First-principles data

Mg2CuScS4 in I-42m, No. 121
functional: r²SCAN-L
average electron effective mass: 1.04 m0

C2H6O6 in P21/c, No. 14
functional: rVV10
remark: doubtful
average electron effective mass: 3.85 m0

In2Al5P3As4 in R3m, at 2 GPa
functional: DFT-PBEsol
average electron effective mass: 0.33 m0

Mg3Sc2O6 in R3m
functional: optPBE-vdW
average electron effective mass: 0.80 m0